A tin-for-arsenic substitution in filled skutterudite LaRu4As12 [Im-3, No. 204] (site fraction 1/24) was studied in DFT (PBEsol), where its substitution energy equals 1.02 eV.
Within PBEsol+DMFT, V6MoGe [Pm-3] is found to have a max. long-lived d moment (PM state) of 0.177 μB, a max. d-shell μ_inst of 1.882 μB and an effective mass enhancement of 1.244.
A lanthanum-for-molybdenum substitution in A15 trimolybdenum silicide [Pm-3n, No. 223] (site fraction 1/24) was studied in DFT (PBEsol), where its substitution energy equals 3.46 eV.
Within PET-MAD-S 1.6 (machine-learned potential), RaBe2P2 [I4/mmm] is found to have an elastic tensor component C44 of 38.18 GPa, a Poisson's ratio (Hill) of 0.234, an isotropic aggregate V_P of 4.670 km/s, a polycrystalline shear wave velocity of 2.751 km/s and a θ_D^el of 338.9 K.
Within DFT (PBEsol), Zr3Ti3N [P1, No. 1] is found to have a formation energy of -0.55 eV atom⁻¹.
A neutral selenium self-interstitial in HfTiSe4 [Imma, No. 74] (24 atoms per supercell) was studied in DFT (r2SCAN) (remark: doubtful: the moment doesn't fit the electron count, so bands are partly filled on this k-mesh), where its total spin moment m_s of the cell equals 1.889 μB and its largest on-site spin moment equals 0.514 μB.
Within AM05, BaCaCoNaN [Imma] (remark: doubtful: it includes the strain energy of another functional's geometry) is found to have an energy of mixing ΔE_mix (reference states: Ba2CoNaN and Ca2CoNaN, both in space group P4/mmm) of 44.19 meV/atom.
WMo3Se5Te3 [Pm, No. 6] was studied in HSE03, where its calculated largest spacing between adjacent energy levels near the Fermi level equals 1.100 eV and its calculated gap between the highest occupied and lowest unoccupied levels equals 1.100 eV.